First-principles data

With HSE06's gap, shifted by Allen-Heine-Cardona theory (r²SCAN) and a learned potential's expansion (of a structure that only it relaxed), we obtain for karrooite (magnesium dititanate) an E_g (300 K, r2SCAN phonons) of 3.89 eV.
With HSE06's gap, shifted by Allen-Heine-Cardona theory (r²SCAN) and a learned potential's expansion (of a structure that only it relaxed), we obtain for zincblende lithium fluoride an E_g (300 K, r2SCAN phonons) of 8.70 eV.